GFN1-xTB (tight binding) gives GeSi5 (P3m1) a G_Hill of 44.38 GPa, an E_VRH of 113.0 GPa, a single-crystal elastic constant C11 of 149.2 GPa, a single-crystal elastic constant C12 of 53.86 GPa, a single-crystal elastic constant C13 of 46.14 GPa and a single-crystal elastic constant C33 of 156.5 GPa.
MACE-MPA-0 (machine-learned potential) gives rhombohedral Eu2OTe (R-3m) (uniaxially strained by +1.6% along [11-20]) an average volume per atom of 24.1 Å³ per atom.
PET-OMat-S (machine-learned potential) predicts that trigonal Co6Ir (P-3m1) (remark: without LO-TO splitting) has a highest phonon wavenumber at q = 0 (without LO–TO splitting) of 282 1/cm.
LDA predicts that cubic RbCdF3 (Pm-3m) (remark: doubtful) has an average volume per atom of 16.2 Å³ per atom.
Experiment gives SiC (cubic, beta, F-43m) a formation enthalpy of -65.3 kJ/mol, or -0.338 eV/atom (298.15 K). revPBE+D3(BJ) predicts that SiC (P-6m2) (remark: doubtful: it includes the strain energy of another functional's geometry) has a formation energy from the elements of 0.88 eV per atom.
optB88-vdW predicts that IrCuAl6 (P-6m2) (remark: without LO-TO splitting) has a highest phonon wavenumber at q = 0 (without LO–TO splitting) of 379 1/cm.
SCAN gives trigonal InBN2 (P3m1) a calculated band gap of 1.16 eV.
GFN1-xTB (tight binding) predicts that CSi3 (P3m1) (remark: without LO-TO splitting) has a highest phonon wavenumber at q = 0 (without LO–TO splitting) of 631 1/cm.
WC gives tetragonal NaReO4 (I41/a) (+3.6% biaxial strain in (001), no Poisson relaxation) (remark: doubtful) a hole effective mass m_h* harmonically averaged over directions of 3.640 mₑ.
PBE0 predicts that hexagonal TiSiC2 (P63mc) has a calculated direct gap E_g,dir of 2.584 eV.
PBEsol predicts that tetragonal Mn (I4/mmm) has a magnetic moment of 0.00 μB/atom.
PBE gives tetragonal Ga2InN3 (I4/mmm) a calculated band gap of 0.17 eV.
PBE predicts that ScHf3 (P63/mmc) (+1.6% uniaxial strain along [0001]) has an electronic DOS in a window of about ±0.2 eV centered on the Fermi energy of 0.762 states/eV per atom, a strain energy E_s of 2.756 meV/atom and a σ (uniaxial, tension positive) of 2.315 GPa.
PET-MAD-S 1.6 (machine-learned potential) gives monoclinic HfIr2NiSi4 (Pm) an average volume per atom of 14.5 Å³ per atom.
MACE-MPA-0 (machine-learned potential) predicts that tetragonal ScHf2TaO8 (I-4) (remark: without LO-TO splitting) has a highest phonon wavenumber at q = 0 (without LO–TO splitting) of 788 1/cm.
HSE06@PBE gives orthorhombic BaPbO3 (Imma) (uniaxially strained by +0.5% along [100]) a calculated direct gap E_g,dir of 0.494 eV.